Computed values

Crystal  Symmetry  Case  Functional  Ionization potential (semilocal DFT) [eV]  CBM depth below vacuum (semi-local functional) [eV]
ZnAl2Te4(001) surface  I-42m, no. 121  -  r2SCAN+rVV10  5.18  3.46
K2NaP  P63/mmc  (11-20) surface, atoms: as cut  r2SCAN+rVV10  3.62  2.81